DFT results

Within transition-state theory on r2SCAN+rVV10, the reaction F* + HfCl4 → Cl* + HfFCl3 at a full inhibitor layer of aniline (bound by aniline → aniline*; 3.3 per nm²), less one molecule per cell, on HfO$_2$ (amorphous, 6.7 surface F per nm²) (at a gas pressure of 10 Pa, in a 1.19 nm² simulation cell) (remark: not checked against measurements; one patch of a glass that a learned potential made; the slab has a lower form; with estimated vibrations) is found to have a common logarithm of the net per-site reaction rate in s⁻¹ at 150 °C, competition from other reactions ignored of 4.2, a common logarithm of the net per-site reaction rate in s⁻¹ at 250 °C, competition from other reactions ignored of 4.1 and a common logarithm of the net per-site reaction rate in s⁻¹ at 350 °C, competition from other reactions ignored of 4.1.